Simulation summary

Q: What does DFT-r2SCAN give for RbLi₆Se₃ [P3̄m1]?
A: The formation energy from the elements is -1.2 eV per atom.